Computed values

[r²SCAN] BaIr2PdGa4 (R-3m): DOS at EF = 0.32 per eV per atom
[r²SCAN] magnesium palladium arsenide (Mg2Pd9As) (P4/mmm): ħω_p = 4.05 eV, rms band velocity at the Fermi level = 3.49 ×10⁵ m/s, ρ·λ = 12.7 ×10⁻¹⁶ Ω m², lowest plasma frequency ωp = 4.04 eV, maximum Drude plasma frequency = 4.06 eV, ρ × λ (best axis) = 11.8 ×10⁻¹⁶ Ω m²
[r2SCAN+U] CaCo2(PO4)2 (P-1): effective mass of holes at an angle of 14° to [1−10] = 14 m_e, effective mass of holes at an angle of 5° to [111] = 38 m_e
[r²SCAN] TaWMn4 (F-43m): Mn-site Vzz = -1.56 ×10²¹ V/m², EFG asymmetry parameter η at the Mn site = 0.44, absolute value of the nuclear quadrupole coupling constant of manganese = 12.5 MHz, highest zero-field quadrupole resonance frequency of the Mn nuclei = 3.61 MHz
[r²SCAN] Ba-Rh compound Ba3Rh2 (R-3): DOS at EF = 0.47 per eV per atom
[r²SCAN] Ti-V-Ru compound TiV3Ru4 (Pmmm), ruthenium-99 Mössbauer spectra: ⟨δ⟩ relative to Ru metal = 0.06 mm/s
[r²SCAN] Ni-Pt compound NiPt (I41/amd): average interband dielectric loss factor ε″ over the 800–2500 nm band = 56
[r2SCAN+rVV10 shifted to the HSE06 gap] rubidium potassium thallium telluride (RbKTl2Te2) (P-3m1): calculated absorption threshold measured from the band-gap energy = 0.40 eV, direct absorption onset at α = 10 μm⁻¹ = 2.47 eV, coefficient of direct absorption for 589 nm light = 1.8 per μm, ideal PCE at 0.5 μm absorber thickness (direct transitions only) = 15.9 %
[r2SCAN+U] CdMnTeO6 (P-31c): number of 4d electrons per cadmium atom in filled states = 9.9, occupied Cd 4d band center relative to the valence band maximum = -5.88 eV, number of 3d electrons per manganese atom in filled states = 4.8, occupied Mn 3d band center relative to the valence band maximum = -3.63 eV, number of 5s electrons per tellurium atom in filled states = 0.7, occupied Te 5s band center relative to the valence band maximum = -9.35 eV
[r²SCAN] Mo2Fe3Si (P63/mmc): bulk modulus = 218 GPa
[r²SCAN] LaNiRhGe2 (P4/nmm): λ at the reflectance dip = 660 nm, dip reflectivity R_dip = 47 %
[HSE06] tinaksite (K2NaCa2TiSi7O19(OH)): calculated minimum direct band gap = 5.36 eV, calculated Eg^SOC = 5.36 eV
[r²SCAN] strontium magnesium platinum oxide (Sr3MgPtO6) (R-3c): average Bader volume per Sr atom = 16.0 Å3, average Bader volume per Mg atom = 5.1 Å3, average Bader volume per Pt atom = 12.0 Å3, average Bader volume per O atom = 14.0 Å3
[r²SCAN] Bi6TiO8(PO4)2 (C2): elastic tensor component C11 = 95.0 GPa, elastic tensor component C12 = 26.0 GPa, elastic tensor component C13 = 38.5 GPa, elastic tensor component C22 = 153 GPa, elastic tensor component C23 = 26.7 GPa, elastic tensor component C33 = 133 GPa
[r2SCAN+rVV10] K2Na2TeS (P4mm): calculated minimum direct band gap = 2.52 eV, calculated Eg^SOC = 2.30 eV
[r²SCAN] YRhCu (Cmcm): absorptive part of the interband relative permittivity at 0.5 eV = 33, absorptive part of the interband relative permittivity at 0.75 eV = 29, absorptive part of the interband relative permittivity at 1 eV = 27, absorptive part of the interband relative permittivity at 1.25 eV = 24, absorptive part of the interband relative permittivity at 1.5 eV = 21, absorptive part of the interband relative permittivity at 2 eV = 18
[r²SCAN] Ba-Cu-Zn compound BaCuZn (P63/mmc): average Bader volume per Ba atom = 29.2 Å3, average Bader volume per Cu atom = 25.1 Å3, average Bader volume per Zn atom = 24.8 Å3
[r²SCAN] Co-Ru-Ir compound CoRuIr (Cmcm): magnitude of the Co spin magnetic moment with spin-orbit coupling = 1.94 Bohr magnetons, magnitude of the Ir spin magnetic moment with spin-orbit coupling = 0.25 Bohr magnetons
[r2SCAN+rVV10] rubidium tantalum chloride (Rb3TaCl7) (P4/mbm): volume per atom = 30.0 A^3/atom
[r2SCAN+rVV10] manganese tantalum sulfide (MnTaS4) (P2/m): bulk modulus = 36 GPa
[r²SCAN] iron cobalt silicide (FeCoSi) (P-62m): unscreened intraband plasma energy = 2.47 eV, ħω of the lowest plasmon = 20.82 eV, percentage of solar radiation absorbed by an opaque slab = 43 %, luminous transmittance of a 10 nm thick film = 23 %, width of the photon-energy range with hyperbolic dispersion = 0.00 eV, average interband dielectric loss factor ε″ over the 800–2500 nm band = 39
[r²SCAN] V-Pd-Pt compound V2PdPt (P4/mmm): absolute value of the nuclear quadrupole coupling constant of palladium = 16.9 MHz, highest zero-field quadrupole resonance frequency of the Pd nuclei = 5.06 MHz
[r2SCAN+rVV10] C6H4Cl2CoN2 (Pnma): energy above the convex hull = 253 meV atom⁻¹, crystal binding energy relative to isolated atoms = 4.99 eV/atom, ρ = 1.93 g/cm³
[r²SCAN] Mg-Co-In compound MgCo4In6 (I-42m): largest sphere-integrated spin magnetisation = 1.63 Bohr magnetons, altermagnetic stabilisation energy, min E_other − min EAM = -159 meV per magnetic atom